Calculated properties

| compound | case | theory | remark | result |
|---|---|---|---|---|
| non-crystalline Si₃N₄ with areal densities of 4.3 fluorine atoms/nm² and 4.3 NH groups/nm² | etch step F2(g) → F (on a further H) + F (on a further N), with the surface's N-H parted, which frees HF (the first reaction of F2 near the Si-N back bond of (*N)SiF3; once the site has reacted with 2 HF), at a site with one Si that starts bonded to F at 1.57, F at 1.58, F at 1.58 and N at 1.67 Å, 1.16 nm² cell | HSE06-D3(BJ)//r2SCAN+rVV10 | one patch of a glass that a learned potential made; one site of one small amorphous model; the surface is metastable, as it has a lower form | theoretical band gap of the thin slab before the reaction step, including surface states 5.08 eV; pre-reaction highest occupied energy level of the slab with respect to vacuum -6.86 eV; slab LUMO energy vs. vacuum before the reaction step -1.79 eV |
| Σ33(441)[1-10] symmetric tilt boundary in a bcc W bicrystal | - | r2SCAN | not checked against measurements | work of separation 4.96 J/m² |
| Cl abstraction from adsorbed SiClOC(CH₃)(CHC(CH₃)(O)), giving SiOC(CH₃)(CHC(CH₃)(O))* + Cl*, on Si-terminated CoSi₂(111) | - | rev-vdW-DF2 | not checked against measurements | reaction energy E_rxn, non-interacting separate adsorbates 0.51 eV |
| reaction NiO(EtCp)* → NiO* + (EtCp)* on Ni(111) | - | r2SCAN+rVV10//rev-vdW-DF2 | the same calculation in rev-vdW-DF2 missed its lab check; the saddle has no imaginary mode on a rigid slab; close to its periodic image, so may depend on the cell's size; DFT didn't follow the whole path | activation energy from the adsorbed reactant 0.77 eV |